r2SCAN meta-GGA run on HfNi3 [P63/mmc], r2SCAN structure finished: product ρλ of resistivity and mean free path (constant mean free path, along a) = 53.5 ×10⁻¹⁶ Ω m², product ρλ of resistivity and mean free path (constant mean free path, along c) = 20.4 ×10⁻¹⁶ Ω m², product ρλ of resistivity and mean free path (constant mean free path, from the conductivity's mean over directions) = 34.7 ×10⁻¹⁶ Ω m²
LAK run on Nb3Ga2 [P4/mbm], after r2SCAN structural relaxation finished: product ρλ of resistivity and mean free path (constant mean free path, along a) = 25.9 ×10⁻¹⁶ Ω m², product ρλ of resistivity and mean free path (constant mean free path, along c) = 11.5 ×10⁻¹⁶ Ω m², product ρλ of resistivity and mean free path (constant mean free path, from the conductivity's mean over directions) = 18.3 ×10⁻¹⁶ Ω m²
DFT (PBEsol) run on TaNi2Te2 [Pnma], r2SCAN structure, axes b < a < c (remark: without dispersion, so weakly bound layers or chains may lie too far apart) finished: product ρλ of resistivity and mean free path (constant mean free path, along a) = 16.3 ×10⁻¹⁶ Ω m², product ρλ of resistivity and mean free path (constant mean free path, along b) = 15.3 ×10⁻¹⁶ Ω m², product ρλ of resistivity and mean free path (constant mean free path, along c) = 322 ×10⁻¹⁶ Ω m², product ρλ of resistivity and mean free path (constant mean free path, from the conductivity's mean over directions) = 23.1 ×10⁻¹⁶ Ω m²
r2SCAN + SOC run on SrRu2P2 [I4/mmm], after r2SCAN structural relaxation finished: product ρλ of resistivity and mean free path (constant mean free path, along a) = 18.8 ×10⁻¹⁶ Ω m², product ρλ of resistivity and mean free path (constant mean free path, along c) = 24.1 ×10⁻¹⁶ Ω m², product ρλ of resistivity and mean free path (constant mean free path, from the conductivity's mean over directions) = 20.3 ×10⁻¹⁶ Ω m²
r2SCAN meta-GGA run on SrHg2In2 [I4/mmm], after r2SCAN structural relaxation finished: product ρλ of resistivity and mean free path (constant mean free path, along a) = 13.3 ×10⁻¹⁶ Ω m², product ρλ of resistivity and mean free path (constant mean free path, along c) = 18.5 ×10⁻¹⁶ Ω m², product ρλ of resistivity and mean free path (constant mean free path, from the conductivity's mean over directions) = 14.6 ×10⁻¹⁶ Ω m²
DFT (PBEsol) run on Li2Ta3N5 [C2/m], r2SCAN-relaxed structure, b < c < a finished: product ρλ of resistivity and mean free path (constant mean free path, from the conductivity's mean over directions) = 21.8 ×10⁻¹⁶ Ω m²
HSE06 hybrid DFT run on phi-AgIn2 [I4/mcm] (remark: not checked against measurements) finished: product ρλ of resistivity and mean free path (constant mean free path, along a) = 9.43 ×10⁻¹⁶ Ω m², product ρλ of resistivity and mean free path (constant mean free path, along c) = 9.44 ×10⁻¹⁶ Ω m², product ρλ of resistivity and mean free path (constant mean free path, averaged over directions) = 9.43 ×10⁻¹⁶ Ω m²
r2SCAN + SOC run on LaNi2AsN [Cmcm], DFT-r2SCAN optimised structure, a0 < c0 < b0 finished: product ρλ of resistivity and mean free path (constant mean free path, along a) = 13.2 ×10⁻¹⁶ Ω m², product ρλ of resistivity and mean free path (constant mean free path, along b) = 19.4 ×10⁻¹⁶ Ω m², product ρλ of resistivity and mean free path (constant mean free path, along c) = 14.5 ×10⁻¹⁶ Ω m², product ρλ of resistivity and mean free path (constant mean free path, from the conductivity's mean over directions) = 15.3 ×10⁻¹⁶ Ω m²
LAK run on LiRhGa2 [Fm-3m], r2SCAN structure finished: product ρλ of resistivity and mean free path (constant mean free path) = 8.25 ×10⁻¹⁶ Ω m²
HSE06 hybrid DFT run on SrOs2P2 [I4/mmm], after r2SCAN structural relaxation finished: product ρλ of resistivity and mean free path (constant mean free path, along a) = 21.6 ×10⁻¹⁶ Ω m², product ρλ of resistivity and mean free path (constant mean free path, along c) = 24.2 ×10⁻¹⁶ Ω m², product ρλ of resistivity and mean free path (constant mean free path, from the conductivity's mean over directions) = 22.4 ×10⁻¹⁶ Ω m²
DFT (PBEsol) run on Mg2Ni3Si Laves phase, after r2SCAN structural relaxation finished: product ρλ of resistivity and mean free path (constant mean free path, along a) = 29.1 ×10⁻¹⁶ Ω m², product ρλ of resistivity and mean free path (constant mean free path, along c) = 9.09 ×10⁻¹⁶ Ω m², product ρλ of resistivity and mean free path (constant mean free path, from the conductivity's mean over directions) = 16.8 ×10⁻¹⁶ Ω m²
DFT (PBEsol) run on Ca4Rh3H12 [Im-3m], after r2SCAN structural relaxation finished: product ρλ of resistivity and mean free path (constant mean free path) = 17.9 ×10⁻¹⁶ Ω m²
HSE06 hybrid DFT run on molybdenum nickel boride [Immm], crystal structure from r²SCAN, cell edges a, b, c in order of increasing length finished: product ρλ of resistivity and mean free path (constant mean free path, along a) = 17.4 ×10⁻¹⁶ Ω m², product ρλ of resistivity and mean free path (constant mean free path, along b) = 18.2 ×10⁻¹⁶ Ω m², product ρλ of resistivity and mean free path (constant mean free path, along c) = 19.2 ×10⁻¹⁶ Ω m², product ρλ of resistivity and mean free path (constant mean free path, from the conductivity's mean over directions) = 18.2 ×10⁻¹⁶ Ω m²
LAK run on BaPt2 [Fd-3m], r2SCAN structure finished: product ρλ of resistivity and mean free path (constant mean free path) = 22.9 ×10⁻¹⁶ Ω m²
LAK run on Ni2Ga3 [P-3m1], after r2SCAN structural relaxation finished: product ρλ of resistivity and mean free path (constant mean free path, along a) = 12.2 ×10⁻¹⁶ Ω m², product ρλ of resistivity and mean free path (constant mean free path, along c) = 20.0 ×10⁻¹⁶ Ω m², product ρλ of resistivity and mean free path (constant mean free path, from the conductivity's mean over directions) = 14.0 ×10⁻¹⁶ Ω m²
RPBE run on Au3Cd [Pm-3m] (remark: not checked against measurements) finished: product ρλ of resistivity and mean free path (constant mean free path) = 9.09 ×10⁻¹⁶ Ω m²
LAK run on Zr4Al3 [P6/mmm] (remark: not checked against measurements) finished: product ρλ of resistivity and mean free path (constant mean free path, along a) = 24.1 ×10⁻¹⁶ Ω m², product ρλ of resistivity and mean free path (constant mean free path, along c) = 12.6 ×10⁻¹⁶ Ω m², product ρλ of resistivity and mean free path (constant mean free path, averaged over directions) = 18.5 ×10⁻¹⁶ Ω m²
DFT (PBEsol) run on YCu4Al8 [I4/mmm], after r2SCAN structural relaxation finished: product ρλ of resistivity and mean free path (constant mean free path, along a) = 17.4 ×10⁻¹⁶ Ω m², product ρλ of resistivity and mean free path (constant mean free path, along c) = 16.8 ×10⁻¹⁶ Ω m², product ρλ of resistivity and mean free path (constant mean free path, from the conductivity's mean over directions) = 17.2 ×10⁻¹⁶ Ω m²
r2SCAN meta-GGA run on Sr3In4Pb [Cmcm], r2SCAN structure, axes a < b < c finished: product ρλ of resistivity and mean free path (constant mean free path, along a) = 52.9 ×10⁻¹⁶ Ω m², product ρλ of resistivity and mean free path (constant mean free path, along b) = 86.5 ×10⁻¹⁶ Ω m², product ρλ of resistivity and mean free path (constant mean free path, along c) = 135 ×10⁻¹⁶ Ω m², product ρλ of resistivity and mean free path (constant mean free path, from the conductivity's mean over directions) = 79.2 ×10⁻¹⁶ Ω m²
LAK run on ScZn12 [I4/mmm], after r2SCAN structural relaxation finished: product ρλ of resistivity and mean free path (constant mean free path, along a) = 20.5 ×10⁻¹⁶ Ω m², product ρλ of resistivity and mean free path (constant mean free path, along c) = 10.8 ×10⁻¹⁶ Ω m², product ρλ of resistivity and mean free path (constant mean free path, from the conductivity's mean over directions) = 15.7 ×10⁻¹⁶ Ω m²
r2SCAN + SOC run on BaAu5 [P6/mmm], after r2SCAN structural relaxation finished: product ρλ of resistivity and mean free path (constant mean free path, along a) = 19.0 ×10⁻¹⁶ Ω m², product ρλ of resistivity and mean free path (constant mean free path, along c) = 10.6 ×10⁻¹⁶ Ω m², product ρλ of resistivity and mean free path (constant mean free path, from the conductivity's mean over directions) = 15.0 ×10⁻¹⁶ Ω m²
DFT (PBEsol) run on B2 MgAg [Pm-3m] (remark: not checked against measurements) finished: product ρλ of resistivity and mean free path (constant mean free path) = 9.08 ×10⁻¹⁶ Ω m²
DFT (PBEsol) run on La2Zn17 [R-3m], after r2SCAN structural relaxation finished: product ρλ of resistivity and mean free path (constant mean free path, along a) = 21.9 ×10⁻¹⁶ Ω m², product ρλ of resistivity and mean free path (constant mean free path, along c) = 20.9 ×10⁻¹⁶ Ω m², product ρλ of resistivity and mean free path (constant mean free path, from the conductivity's mean over directions) = 21.6 ×10⁻¹⁶ Ω m²
DFT (PBEsol) run on Ca4Pd4Si3 [C2/c], r2SCAN-relaxed structure, b < c < a finished: product ρλ of resistivity and mean free path (constant mean free path, from the conductivity's mean over directions) = 28.9 ×10⁻¹⁶ Ω m²
r2SCAN meta-GGA run on ScRhSi [Pnma], DFT-r2SCAN optimised structure, b0 < a0 < c0 finished: product ρλ of resistivity and mean free path (constant mean free path, along a) = 35.3 ×10⁻¹⁶ Ω m², product ρλ of resistivity and mean free path (constant mean free path, along b) = 18.6 ×10⁻¹⁶ Ω m², product ρλ of resistivity and mean free path (constant mean free path, along c) = 27.7 ×10⁻¹⁶ Ω m², product ρλ of resistivity and mean free path (constant mean free path, from the conductivity's mean over directions) = 25.4 ×10⁻¹⁶ Ω m²
DFT (PBEsol) run on Ag2ScAl [Fm-3m], after r2SCAN structural relaxation finished: product ρλ of resistivity and mean free path (constant mean free path) = 13.7 ×10⁻¹⁶ Ω m²
r2SCAN + SOC run on LaNiSi [I4_1md], after r2SCAN structural relaxation finished: product ρλ of resistivity and mean free path (constant mean free path, along a) = 17.4 ×10⁻¹⁶ Ω m², product ρλ of resistivity and mean free path (constant mean free path, along c) = 32.9 ×10⁻¹⁶ Ω m², product ρλ of resistivity and mean free path (constant mean free path, from the conductivity's mean over directions) = 20.7 ×10⁻¹⁶ Ω m²
r2SCAN meta-GGA run on HfRhGe [Pnma], DFT-r2SCAN optimised structure, b0 < a0 < c0 finished: product ρλ of resistivity and mean free path (constant mean free path, along a) = 22.0 ×10⁻¹⁶ Ω m², product ρλ of resistivity and mean free path (constant mean free path, along b) = 15.5 ×10⁻¹⁶ Ω m², product ρλ of resistivity and mean free path (constant mean free path, along c) = 14.0 ×10⁻¹⁶ Ω m², product ρλ of resistivity and mean free path (constant mean free path, from the conductivity's mean over directions) = 16.5 ×10⁻¹⁶ Ω m²
RPBE run on δ-tantalum(III) nitride (remark: not checked against measurements; the phonons aren't converged; the lattice has imaginary phonons at 295 K in one or more functionals) finished: product ρλ of resistivity and mean free path (constant mean free path) = 4.73 ×10⁻¹⁶ Ω m²
LAK run on rock-salt yttrium monosulphide [Fm-3m], after r2SCAN structural relaxation finished: product ρλ of resistivity and mean free path (constant mean free path) = 10.0 ×10⁻¹⁶ Ω m²
HSE06 hybrid DFT run on Na2Ca2Ta3O10 [I4/mmm], after r2SCAN structural relaxation finished: product ρλ of resistivity and mean free path (constant mean free path, along a) = 33.4 ×10⁻¹⁶ Ω m², product ρλ of resistivity and mean free path (constant mean free path, along c) = 1.63e+06 ×10⁻¹⁶ Ω m², product ρλ of resistivity and mean free path (constant mean free path, from the conductivity's mean over directions) = 50.1 ×10⁻¹⁶ Ω m²
r2SCAN + SOC run on α-zirconium diantimonide, r²SCAN meta-GGA geometry, axes labelled b, a, c from longest to shortest finished: product ρλ of resistivity and mean free path (constant mean free path, along a) = 141 ×10⁻¹⁶ Ω m², product ρλ of resistivity and mean free path (constant mean free path, along b) = 59.3 ×10⁻¹⁶ Ω m², product ρλ of resistivity and mean free path (constant mean free path, along c) = 87.2 ×10⁻¹⁶ Ω m², product ρλ of resistivity and mean free path (constant mean free path, from the conductivity's mean over directions) = 84.7 ×10⁻¹⁶ Ω m²